Computed values

The complex formed by Li substituting for Al and Y substituting for Al in wurtzite aluminum nitride (charge -1, spin 1/2, about Cs symmetry, nucleus: Al with 4 N at 1.84 to 1.91 Å, 1.84 Å from the atom with the most spin, mean of 2 alike) was studied in HSE (remark: the isotropic part lacks core polarization), where its isotropic ²⁷Al hyperfine coupling a equals -25.6 MHz and its axial ²⁷Al hyperfine coupling b (A∥ = a + 2b) equals 0.87 MHz.